HSE06 hybrid DFT predicts that ordered PbSe$_{0.75}$Te$_{0.25}$ (space group R3m) has a calculated band gap of 1.16 eV.